DFT results

[optPBE-vdW] Sr4Sn3Si (Pmm2): formation energy from the elements = -0.65 eV per atom
[r2SCAN] AgCuHgGeSe4 (Ama2): lattice parameter a = 8.645 Å, b-axis length = 8.260 Å, cell length c = 11.27 Å, volumetric mass density = 6.278 g/cm³, mean distance to the closest neighbouring atom = 2.445 Å
[r2SCAN] LaAgF4 (P4/mmm) (remark: doubtful): hole effective mass (harmonic mean over directions) = 7.113 m₀
[PBEsol+SOC] Fe₂InSi (iron indium silicide) (P4/mmm), spins ferromagnetic: calculated band-gap energy = 0.00 eV